Relaxed structures from a DFT study of Sr on Zr's site next to Ta on Zr's site in ZrO2 (P21/c)

They can include metastable forms, forms that only their symmetry keeps from distorting, and reference structures, such as a clean host or a free molecule. Many lattices were held, and may come from another functional. Learned potentials proposed many of the starting structures, and made any amorphous part.

A supercell with the defect (96 O, 1 Sr, 1 Ta and 46 Zr atoms, net moment 1 μB), relaxed in HSE06:
144
Lattice="-4.2917 -10.4497 -5.2508 4.2917 -10.4497 5.2508 -11.1685 5.2249 5.2802" pbc="T T T"
Zr -3.384 -10.226 -3.726
O -4.966 -9.123 -2.698
O -4.518 -11.795 -2.462
O -4.494 -6.595 -2.503
O -2.643 -14.792 -1.821
O -7.781 -9.56 -1.829
O -2.613 -9.541 -1.842
O -2.7 -4.326 -1.776
Zr -6.062 -10.671 -1.505
Zr -6.073 -5.469 -1.538
Zr -3.832 -13.278 -1.092
Zr -8.976 -8.06 -1.083
Zr -3.823 -8.073 -1.089
O -2.079 -17.441 -0.81
O -7.259 -12.169 -0.787
O -2.135 -12.162 -0.784
O -7.252 -6.965 -0.796
O -12.413 -6.94 -0.773
O -2.116 -6.925 -0.774
O -0.223 -9.18 -0.163
O -5.357 -3.938 -0.164
O -5.389 -14.405 -0.113
O -0.249 -14.388 -0.127
O -10.538 -9.18 -0.097
O -5.37 -9.187 -0.092
O -10.511 -3.954 -0.102
O -0.253 -3.965 -0.124
O -0.104 -19.47 0.034
O -10.08 -6.497 0.144
O -4.938 -6.495 0.118
O -4.93 -11.722 0.154
O -3.065 -13.955 0.813
O -8.202 -8.734 0.81
O -3.028 -8.745 0.802
O -13.254 -3.554 0.814
O -8.197 -3.499 0.824
O -3.13 -3.521 0.791
Zr -1.29 -18.079 1.123
Zr -1.354 -12.876 1.102
Zr -6.504 -12.843 1.115
Zr -11.651 -7.62 1.114
Zr -6.496 -7.629 1.111
Zr -1.35 -7.586 1.077
Zr -11.637 -2.39 1.135
Zr -6.502 -2.379 1.126
Zr -1.349 -2.407 1.109
Zr 0.924 -10.275 1.368
Zr 0.908 -15.451 1.503
Zr -9.396 -5.01 1.542
Zr -4.278 -5.032 1.532
Zr 0.92 -4.989 1.518
Zr -4.242 0.218 1.54
Zr -4.257 -15.439 1.564
Zr -9.4 -10.231 1.553
Zr -4.226 -10.243 1.556
O -2.538 -16.558 1.827
O -7.667 -6.104 1.817
O -2.545 -6.114 1.831
O -7.687 -0.874 1.842
O -2.531 -0.893 1.82
O -2.498 -11.35 1.857
O -7.684 -11.348 1.854
O -12.841 -6.134 1.867
O -0.651 -14.368 2.518
O -5.808 -14.317 2.528
O -0.704 -9.187 2.467
O -10.97 -9.095 2.532
O -5.792 -9.112 2.523
O -10.943 -3.877 2.522
O -5.818 -3.886 2.493
O -0.677 -3.886 2.5
O -5.818 1.349 2.53
O -5.347 -6.582 2.74
O -5.353 -17.016 2.775
O -0.198 -11.948 2.805
O -5.346 -11.787 2.775
O -10.5 -11.726 2.786
O -10.503 -6.566 2.764
O -0.237 -6.58 2.758
O -10.51 -1.337 2.784
O -5.365 -1.336 2.756
O 1.151 -9.576 3.339
O -8.617 -14.776 3.445
O -3.479 -14.779 3.444
O -8.629 -9.56 3.43
O -3.454 -9.568 3.445
O -3.496 -4.332 3.416
O -8.653 0.911 3.437
O -8.639 -4.352 3.454
Zr -6.91 -10.663 3.747
Zr -12.09 -5.461 3.73
Zr -6.916 -5.457 3.733
Zr -1.804 -5.422 3.73
Zr -6.939 -0.2 3.739
Zr -6.929 -15.889 3.753
Zr -12.07 -10.655 3.751
Zr -1.736 -10.705 3.758
Zr -12.059 -0.219 3.76
Zr -9.792 -13.264 4.182
Zr -4.679 -13.275 4.179
Ta 0.474 -13.347 4.171
Zr -9.817 -8.067 4.16
Zr -4.668 -8.062 4.159
Zr -9.813 -2.833 4.161
Zr -4.684 -2.833 4.165
Zr -9.869 2.438 4.159
Zr 0.415 -7.917 4.27
O -8.084 -6.997 4.403
O 2.027 -12.367 4.472
O -2.958 -12.165 4.484
O -8.105 -12.138 4.501
O -2.951 -6.951 4.463
O -8.113 -1.711 4.457
O -6.233 -9.181 5.148
O -6.246 -3.952 5.12
O -1.106 -9.181 5.173
O -5.776 -6.481 5.337
O -0.601 -11.763 5.373
O -10.941 -11.659 5.399
O -5.773 -11.715 5.402
O -10.986 -6.521 5.365
O -0.658 -6.473 5.412
O -10.942 -1.265 5.399
O -5.781 -1.263 5.387
O -10.921 3.877 5.503
O 1.274 -8.748 6.04
O -3.902 -3.513 6.037
O -9.068 -8.755 6.058
O -3.929 -8.714 6.071
O -9.063 -3.492 6.074
O -9.06 1.701 6.065
Zr -7.337 -7.599 6.357
Zr -2.236 -7.614 6.394
Zr -7.332 -2.366 6.368
Zr -5.121 -10.213 6.806
Zr -5.124 -5.006 6.799
O -8.608 -6.134 6.891
O -8.564 -11.344 7.144
O -3.369 -6.088 7.091
O -8.55 -0.889 7.11
O -6.553 -3.744 7.722
O -6.724 -9.133 7.784
O -6.117 -6.639 7.91
Sr -7.881 -5.322 9.032
